Computed values

HSE06 hybrid DFT gives MgZnGeSiP$_{4}$ (I$\bar{4}$, #82) (remark: doubtful: it includes the strain energy of another functional's geometry) an energy of mixing ΔE$_{mix}$ (reference states: Zn$_{2}$GeSiP$_{4}$ and Mg$_{2}$GeSiP$_{4}$, both in space group I$\bar{4}$) of 13.76 meV/atom.